DFT results

Within HSE06 on r²SCAN+rVV10 geometries, a 5-layer stack of WSe2 in AbA CaC AcA CaC AcA stacking (sites lettered from the bottom, anions in capitals) (remark: not checked against measurements) is found to have a CB edge position (0.53 of the way from the zone centre to K) vs. top vacuum level of -3.630 eV, a CBM weight on layer 1 from the bottom of 5 %, a CBM weight on layer 2 from the bottom of 21 %, a CBM weight on layer 3 from the bottom of 35 %, a CBM weight on layer 4 from the bottom of 29 % and a CBM weight on layer 5 from the bottom of 10 %.
a 5-layer stack of BN in Ab Ba Cb Bc Cb stacking (sites lettered from the bottom, anions in capitals) was studied in rev-vdW-DF2 with spin-orbit coupling (remark: not checked against measurements), where its conduction band edge at M with respect to the vacuum level above the slab equals -1.882 eV, its CBM weight on layer 1 from the bottom equals 25 %, its CBM weight on layer 2 from the bottom equals 41 %, its CBM weight on layer 3 from the bottom equals 24 %, its CBM weight on layer 4 from the bottom equals 9 % and its CBM weight on layer 5 from the bottom equals 2 %.
Within HSE06 on r²SCAN+rVV10 geometries, a 5-layer stack of MoS2 in AbA BaB CbC BaB AbA stacking (site letters run upward through the stack, cations lowercase and anions uppercase) (remark: not checked against measurements) is found to have a CB edge position (K point) vs. top vacuum level of -4.270 eV, a CBM weight on layer 1 from the bottom of 0.00 %, a CBM weight on layer 2 from the bottom of 0.00 %, a CBM weight on layer 3 from the bottom of 100 %, a CBM weight on layer 4 from the bottom of 0.00 % and a CBM weight on layer 5 from the bottom of 0.00 %.
Within HSE06 on r²SCAN+rVV10 geometries, 5L WS2 (AbA BcB AbA BaB AbA) (site letters run upward through the stack, cations lowercase and anions uppercase) (remark: not checked against measurements) is found to have a CB edge position (0.53 of the way from the zone centre to K) vs. top vacuum level of -3.824 eV, a CBM weight on layer 1 from the bottom of 4 %, a CBM weight on layer 2 from the bottom of 12 %, a CBM weight on layer 3 from the bottom of 33 %, a CBM weight on layer 4 from the bottom of 36 % and a CBM weight on layer 5 from the bottom of 14 %.
Within rev-vdW-DF2 with spin-orbit coupling, a 5-layer stack of InSe in AbbA BccB CaaC AbbA BccB stacking (sites lettered from the bottom, anions in capitals) (remark: not checked against measurements) is found to have an energy of the conduction band bottom at the zone centre with the top-side vacuum level set to zero of -5.066 eV, a CBM weight on layer 1 from the bottom of 16 %, a CBM weight on layer 2 from the bottom of 20 %, a CBM weight on layer 3 from the bottom of 22 %, a CBM weight on layer 4 from the bottom of 22 % and a CBM weight on layer 5 from the bottom of 20 %.